| crystal | symmetry | system | functional | remark | result |
|---|---|---|---|---|---|
| Cl_O in amorphous In-Ga oxide (In:Ga = 2:1) | - | at an O site originally bonded to Ga at 1.87 Å, Ga at 1.89 Å, In at 2.41 Å, In at 2.47 Å, Fermi level at the conduction band minimum, against ½Cl2 and ½O2 | HSE | a learned potential made the glass; not checked against measurements; one site in one model; includes a lasting rearrangement of the glass | E^f (q = +1) 1.91 eV |
| the gas-phase oxidative addition Ru(CH2CHCH2)2 + H2O → RuH(CH2CHCH2)2(OH) | - | - | transition-state theory with Eckart tunneling on CCSD(T)//ωB97X-D3(BJ) | the same calculation in ωB97M-V missed its lab check on rates; may be far slower at low pressure; its basis overbinds saddles with such heavy atoms, so the barrier is probably too low | log₁₀ of the rate coefficient in cm³ molecule⁻¹ s⁻¹ at 100 °C in the high-pressure limit -17.5; log₁₀ of the rate coefficient in cm³ molecule⁻¹ s⁻¹ at 200 °C in the high-pressure limit -16.8; log₁₀ of the rate coefficient in cm³ molecule⁻¹ s⁻¹ at 300 °C in the high-pressure limit -16.2; log₁₀ of the rate coefficient in cm³ molecule⁻¹ s⁻¹ at 400 °C in the high-pressure limit -15.8 |
| monoclinic HfO2 | P21/c | N on O's site next to Zr on Hf's site, charge +2, spin 1/2, on the O site with 3 Hf at a mean 2.08 Å, about C1 symmetry, nucleus: O with 3 Hf at 2.05 to 2.11 Å, 2.69 Å from the atom with the most spin | HSE | - | principal component of A(¹⁷O) with the smallest absolute value -4.08 MHz; intermediate-magnitude principal value of the ¹⁷O hyperfine tensor -4.15 MHz; ¹⁷O A-tensor eigenvalue of largest magnitude -19.0 MHz; core contribution to the ¹⁷O Fermi contact term 3.90 MHz |
| zinc blende GaN with Li on 8.33% of the cation sites and Hf on 16.7% of the cation sites | - | stress-free, one quasi-random Ga36Hf8Li4N48 cell | r²SCAN+rVV10 | - | Bader charge of Ga (average) 1.63 e; Bader charge of Li (average) 0.88 e; Bader charge of Hf (average) 2.30 e; Bader charge of N (average) -1.68 e |
| pristine Si(001)(2×1) | - | band of the rock of AsH2 bonded to Si (one mode per cell) at the reacting site after the step AsH3(g) → AsH2* + H* (at the two atoms of one dimer (bare Si and bare C)), 2.4 nm² cell | r²SCAN+rVV10 | the product may have lower forms | contrib. of named motion to band 70 % |
| SnF₄(001) facet | - | ligand transfer F* + TiCl4 → Cl* + TiFCl3, which hands Cl to a top Sn atom (originally bonded to 6 F; already with 2 Cl in place of as many F), 1.65 nm² cell | transition-state theory on ωB97M-V//r²SCAN+rVV10 | r2SCAN+rVV10 missed its lab check on barriers; a higher saddle may lie on the way; a lower path may exist | log10 of the rate per vacant site in s⁻¹ for barrier crossing from the gas phase, 1 Torr and 150 °C -7.2; log10 of the rate per vacant site in s⁻¹ for barrier crossing from the gas phase, 1 Torr and 250 °C -5.9; log10 of the rate per vacant site in s⁻¹ for barrier crossing from the gas phase, 1 Torr and 350 °C -5.0; log10 of the first-order rate constant in s⁻¹ for reaction of the adsorbed reactant at 150 °C -0.1; log10 of the first-order rate constant in s⁻¹ for reaction of the adsorbed reactant at 250 °C 2.0; log10 of the first-order rate constant in s⁻¹ for reaction of the adsorbed reactant at 350 °C 3.5 |
| α-cristobalite SiO2(101) with 4.9 single silanols per nm² | - | band of the antisymmetric Ir-C stretch of CH bonded to two C and Ir (mixed with the rock of CH2 bonded to two C; the lower in wavenumber of 2 such; one mode per cell) at the reacting site after the step O-H* + Ir(EtCp)(cod) → O-Ir(cod)* + EtCpH (cod = 1,5-cyclooctadiene), 1.6 nm² cell | GGA-PBEsol | such values missed their lab check in r2SCAN+rVV10; another conformer than in r2SCAN+rVV10; the product may have lower forms | harm. freq. 426 cm⁻¹ |
| ordered Ga₀.₈₇₅Al₀.₁₂₅As | F-43m | point defect Gd_Al, an ordered alloy | DD-RSH-CAM | - | only stable charge state 0.00 e |